oxygen interstitial (O_i) in low-density amorphous InGaZnO4, density 4.75 g/cc, site relaxing to an O–O peroxide dimer in the 0 charge state, with neighbors Zn at 1.92 Å and In at 2.20 Å on one end, two In at 2.14 and 2.31 Å on the other
functional: r²SCAN
remark: a learned potential made the glass; not checked against measurements, and a related check on crystals missed; the RPA puts such levels lower in energy; one site in one model; includes a lasting rearrangement of the glass
(0/−2) CTL below the CBM: 0.67 eV